First-principles data

Task: estimate the r²SCAN+D4 result for Li$_3$Ag$_{15}$IBr$_{17}$ [P31m].
Answer: magnetic moment 0.00 μB per atom

Q: What does r2SCAN meta-GGA give for Nb20C15O4 [P2/m]?
A: The magnetic moment is 0.00 μB per atom.

Q: What does r2SCAN meta-GGA give for Hf$_5$Ta$_2$C$_6$O$_2$ [P$\bar{3}$m1]?
A: The magnetic moment is 0.00 μB per atom.

Task: estimate the r²SCAN+rVV10 result for GeNb$_2$Te$_4$ [C2/m].
Answer: magnetic moment 0.00 μB per atom